{"formula": "fluorine adatom on free-standing single-layer 1T-HfS2", "xc": "r2SCAN+rVV10+SOC", "remark": "the same atoms are lower as another defect; such values missed their lab check", "trap level Et − Ev (+/−) [eV]": -0.03, "trap depth Ec − Et (+/−) [eV]": 1.59, "CTL (+1/-1) w.r.t. vacuum [eV]": -6.67}